a-SiO2 (4.1 OH/nm²), C atom (bonded to 2 H, C and Al; one of 3 alike) of intact adsorbed AlEt3, 0.69 nm⁻² coverage / PBEsol ΔSCF on r2SCAN+rVV10 geometries (remark: its lab check passed, but had no case like this; one small patch, and a learned potential made the glass; the surface is metastable, as it has a lower form; at best metastable, as a reacted form is lower) / EB(C 1s) (adsorbate-free surface E_vac = 0, calibrated to one experimental line) 288.47 eV
bixbyite In2O3 (space group Ia-3, #206), hydrogen-carbon pair (H_i–C_O), charge +1, C1 symmetry, local vibrational mode: the 2nd highest of 6, a bend or wag of H across its bond to C / HSE06 at r2SCAN's lattice / harmonic wavenumber ν̃ 1254 cm⁻¹
amorphous Si3N4 with 4.3 F and 4.3 NH per nm², band of the N-H stretch of NH bonded to two Si (3 modes per cell), A_cell = 1.2 nm² / r2SCAN+rVV10 (remark: such values missed their lab check in r2SCAN+rVV10; one small patch, and a learned potential made the glass) / min. harmonic freq. in the band 3534 cm⁻¹ / ν̃_harm of the band's highest-wavenumber component 3588 cm⁻¹ / ν̃_harm (E ⊥ surface) 3564 cm⁻¹ / harmonic wavenumber for an electric field parallel to the surface 3543 cm⁻¹
single W atom adsorbed on clean TiN(100) / RPBE (remark: the same calculation in r2SCAN+rVV10 missed its lab check on barriers; the program warned about an electronic state) / lowest hopping diffusion barrier 0.589 eV
gaseous Rh(C5Me5)(CO)⁺, doublet, cation of: carbonyl(pentamethylcyclopentadienyl)rhodium / ωB97X-D3(BJ) / Hirshfeld partial charge on rhodium 0.41 e / Hirshfeld charge on the pentamethylcyclopentadienyl ligand 0.52 e / Hirshfeld (stockholder) charge of bound CO 0.07 e / Hirshfeld spin density on Rh 0.58 / Hirshfeld spin population on the pentamethylcyclopentadienyl ligand 0.34 / Hirshfeld spin population on the carbonyl ligand 0.07
Ni2Si (space group Pnma), (101) surface, outer planes as cut: Ni/Ni/Si/Ni at depths of 0.0/0.9/1.1/1.4 Å, axes: 5.0 × 3.7 × 7.0 Å / rev-vdW-DF2 (remark: not checked against measurements) / surface formation energy (at mid-range chemical potentials) 2.47 J/m^2 / surface formation energy (Si-poor limit) 2.36 J/m^2 / surface formation energy (Si-rich limit) 2.57 J/m^2
Ti interstitial in a-Ta4N5, largest interstitial voids as initial sites, relaxed, arithmetic mean over sites / PBEsol on r2SCAN geometries (remark: the same calculation in r2SCAN missed its lab check; a learned potential made the glass; some hops end in hardly any well; single hops understate the barrier to diffusion) / minimum migration energy for one hop 1.48 eV / solution energy at the saddle point of the lowest-barrier hop, relative to bulk Ti -0.58 eV
AlN (space group P63mc, #186), ordered B-for-Al substitution (1 per 8 Al sites), wurtzite phase, neutral Al7BN8 cell with P3m1 symmetry, under uniaxial tensile stress in the [0001] direction / r2SCAN (remark: past the peak, where the crystal may have given way) / true tensile stress at 9.1% strain 22.4 GPa
reaction Al(C2H5)2* + TiF4* → Al(C2H5)2F* + TiF3* on the Al-terminated Al3Ti(110) surface / rev-vdW-DF2 (remark: this method missed its lab check; further bonds break past the saddle) / barrier height from the separately adsorbed reactants 0.63 eV
tetragonal P42/nmc HfO2 with In and Nb substituting 6.25% and 6.25% of the cations, respectively, σ = 0, single SQS configuration, Hf28In2Nb2O64 / LDA (remark: the same calculation in r2SCAN+rVV10 missed its lab check; the tetragonal cell is distorted, and is tetragonal only on average) / tr(ε^S)/3 (static, relative) 36.0 / smallest principal value of εr^S (static) 19.2 / intermediate principal component of the static permittivity tensor (clamped) 41.6 / highest principal static k value at fixed strain 47.1
amorphous InGaZnO4 (cooled at 3 K/ps), O atom (bonded to 1 In, 1 Ga and 2 Zn; 3.80 Å from the defect) at an O vacancy (charge 0; the missing O was bonded to 1 In, 1 Ga and 2 Zn; nearest metals Zn at 1.4 Å, Zn at 1.7 Å, In at 2.3 Å, Ga at 2.7 Å and Ga at 3.1 Å) / LAK on r2SCAN geometries (remark: such values missed their lab check; a learned potential made the glass; includes a lasting rearrangement of the glass; the sign means little, as η is near 1) / ¹⁷O quadrupolar coupling constant C_Q 1.84 MHz
gas-phase DEA reaction SbF2Cl + e⁻ → SbF2 + Cl⁻ / PBE0-D3(BJ)//ωB97X-D3(BJ) (remark: not checked against measurements) / thermochemical threshold at 0 K 0.09 eV
diffusion of the Al vacancy along the coincidence interface of RuAl(110) with Ti(0001), 10:18 lattice match, 5.3° rotation, strains of -2.2% and -4.2% in Ti / RPBE (remark: the same calculation in r2SCAN missed its lab check; an idealized interface; metastable, as the host can rebuild around the defect) / ΔEm ([001]) 2.42 eV / ΔEm ([1-10]) 2.42 eV
clean C54-TiSi2(001), reaction MoF6 → MoF5* + F* (with further changes of bonds), slab cell with a surface area of 1.57 nm² / RPBE//r2SCAN+rVV10 (remark: not checked against measurements; other bonds change too; the slab has a lower form) / reaction energy from the separated reactants to the adsorbed products -3.77 eV
loss of one H atom from adsorbed CH3CHOH to the Rh(111) surface, leaving CH3CHO* and H* / rev-vdW-DF2 / d(O–H) at the transition state for the bond being cleaved 1.47 Å / abs(ν_imag) at the TS, rigid slab 932 cm⁻¹ / net Bader charge of the adsorbate at the transition state -0.20 e / ZPVE correction to the forward barrier height -0.22 eV
pseudomorphic Pd/Os(0001) / PBEsol (remark: the same calculation in r2SCAN+rVV10 missed its lab check on wetting) / layer 1 addition energy per atom, relative to the equilibrium bulk metal (negative: wets) -0.59 eV / ΔE per atom for adding monolayer 2 from unstrained bulk metal -0.05 eV / ΔE per atom for adding monolayer 3 from unstrained bulk metal 0.06 eV / Δγ = (EML/sub − E_sub − N E_bulk)/A -1.46 J/m^2 / per-atom atomization energy of the first adsorbed monolayer, to free atoms and the bare substrate 5.03 eV / E_buried − E_overlayer per film atom, for the first monolayer under the top substrate layer 1.21 eV